Calculations on Ag on Zr's site in amorphous ZrB2 (mean over sites) with PBEsol on r2SCAN geometries (remark: not checked against measurements; a learned potential made the glass; some hops differ from the host atom's; sites were chosen for an easy hop of the host's atom) yield a binding energy to a neighboring Zr vacancy (positive = attractive) of 0.30 eV.

Calculations on Sb on Zr's site in amorphous Ru50Zr50 (mean over sites) with RPBE on r2SCAN geometries (remark: not checked against measurements; a learned potential made the glass; only 1 site gave a value; sites were chosen for an easy hop of the host's atom) yield a binding energy to a neighboring Zr vacancy (positive = attractive) of 0.26 eV and a hopping barrier to a neighbouring vacant Zr site of 0.26 eV.